fluorinated m-HfO2(001) with 7.6 bridging F/nm², F atom (bonded to Si; one of 2 alike) of intact adsorbed SiF4, surface concentration Γ = 0.95 nm⁻² by r2SCAN ΔSCF on r2SCAN+rVV10 geometries (remark: its lab check passed, but had no case like this; one of several forms of this termination; the surface is metastable, as it has a lower form; at best metastable, as a reacted form is lower) → core-level F 1s binding energy (from the vacuum level of the adsorbate-free surface, calibrated to one measured line) 692.18 eV